A neutral Pd-on-Au antisite in Pd9Au2Zn (space group P4/mmm) (calculated in a cell of 24 atoms) was studied in DFT-HSE06, where its density of states within about 0.4 eV of the Fermi energy equals 0.804 states/eV per atom. A neutral N vacancy (site 4 of 5) in V2W3N5 (space group Cm) (30-atom cell) was studied in HSEsol, where its density of states within about 0.4 eV of the Fermi energy equals 0.279 states/eV per atom. Within MGGAC, Fe3Al (triiron aluminide) (space group P4/mmm) is found to have a density of states within about 0.4 eV of the Fermi energy of 0.523 states/eV per atom, a spin polarisation of the electronic states near the Fermi level of -37.27 % and a max. atomic spin moment m_s of 2.776 Bohr magnetons. In experiments on Fe3Al (ordered bcc, Fm-3m), the ordered moment is 2.14 μB (for Fe, Fe site with eight Fe neighbours). Within AM05+U, N at the O position (2-fold site) in Ba5V5O14 (space group P-3m1) (1 in every 14 substituted) is found to have a density of states within about 0.4 eV of the Fermi energy of 0.114 states/eV per atom, a spin polarisation of the electronic states near the Fermi level of 99.23 %, a net spin magnetisation per cell of 6 Bohr magnetons and a max. atomic spin moment m_s of 2.326 Bohr magnetons. A neutral Mo monovacancy (site 1 of 2) in Ta2Mo2S7Te (space group P3m1) (calculated in a cell of 36 atoms) was studied in r2SCAN+D3(BJ), where its density of states within about 0.4 eV of the Fermi energy equals 0.438 states/eV per atom. Neutral O at an interstitial site in TaSn3SSe7 (space group Pm) (calculated in a cell of 24 atoms) was studied in r2SCAN+D3(BJ)-ATM, where its density of states within about 0.4 eV of the Fermi energy equals 0.170 states/eV per atom. Within DFT-PBEsol, Sc5B (space group C2/m) is found to have a density of states within about 0.4 eV of the Fermi energy of 1.417 states/eV per atom. Sb at the Ge position (site 4 of 5) in ordered Ge2.5Si1.5C3 (space group Cm) (1 in every 15 substituted) was studied in DFT-PBEsol, where its density of states within about 0.4 eV of the Fermi energy equals 0.146 states/eV per atom. Within DFT-PBEsol, a neutral B-on-Al antisite (site 1 of 5) in Al5BN3As3 (space group P3m1) (calculated in a cell of 48 atoms) is found to have a density of states within about 0.4 eV of the Fermi energy of 0.124 states/eV per atom. Y substituting for Ba (site 1 of 2) in 6H-BaRuO3 (space group P63/mmc) (1 in 6) was studied in DFT-PBEsol, where its density of states within about 0.4 eV of the Fermi energy equals 0.617 states/eV per atom. Within SCAN+rVV10, N at the O position (site 1 of 4) in HfNb3O8 (space group R-3m) (4.17% N substitution) (remark: doubtful: the average over energy may be far from the value at the Fermi level itself, and can even change the other way) is found to have a density of states within about 0.4 eV of the Fermi energy of 0.736 states/eV per atom. Ta3VFe4P4 (space group Pm) was studied in MS1, where its density of states within about 0.4 eV of the Fermi energy equals 0.418 states/eV per atom. Ge at the Ga position (next to 9 Mn) in Mn6Ga5 (space group P63/mmc) (1 in every 20 substituted) was studied in DFT-r2SCAN, where its density of states within about 0.4 eV of the Fermi energy equals 0.630 states/eV per atom, its spin polarisation of the electronic states near the Fermi level equals -24.37 %, its net spin magnetisation per cell equals 65.06 Bohr magnetons and its max. atomic spin moment m_s equals 3.094 Bohr magnetons. TiAlN2 (space group I-42d) was studied in DFT (LDA), where its density of states within about 0.4 eV of the Fermi energy equals 0.524 states/eV per atom. Ti at the Sc position in Sc2Ir6B (space group Fm-3m) (1 in every 8 substituted) was studied in rev-vdW-DF2, where its density of states within about 0.4 eV of the Fermi energy equals 0.433 states/eV per atom. SrRhZnIn (space group R3m) was studied in HISS, where its density of states within about 0.4 eV of the Fermi energy equals 0.429 states/eV per atom.